Computed values

the gas-phase dissociation VOCl2⁻ → VCl2 + O⁻
functional: ωB97M-V//ωB97X-D3(BJ)
remark: not checked against measurements; unsure, as CCSD(T) disagrees
D(0 K): 6.99 eV

gas-phase ion-pair formation e⁻ + MoO2Me → MoO2⁻ + CH3⁺ + e⁻
functional: PBE0-D3(BJ)//ωB97X-D3(BJ)
remark: not checked against measurements
thermodynamic threshold (T = 0 K): 10.90 eV